Be15GeS16 (I-43m) was studied in DFT-r2SCAN, where its energy of formation equals -1.10 eV per atom.